The band of the O-H stretch of OH bonded to Al (2 modes per cell) at the reacting site before the step Al-O-H* + Hf(NMe2)4 → Al-O-Hf(NMe2)3* + HNMe2 (earlier: AlMe3 monomer binds at O-H and loses Me as CH4, then H2O replaces the grafted group's Me with OH, releasing CH4 (twice)) on Q³ α-cristobalite SiO2(101) surface (4.9 SiOH nm⁻²) (1.6 nm² per periodic cell) was studied in r²SCAN+rVV10 (remark: not checked against measurements), where its infrared intensity I_⊥ (per cell, field perpendicular to the surface plane) equals 50 km/mol.
The band of the bend of NH bonded to two Si (2 modes per cell) at the reacting site before the step N-H* + B2H6 → N-B2H5* + H2 on β-Si3N4(0001) with 6.0 NH2 and 6.0 NH per nm² (1.5 nm² cell) was studied in DFT-PBEsol (remark: not checked against measurements), where its infrared intensity I_⊥ (per cell, field perpendicular to the surface plane) equals 17 km/mol.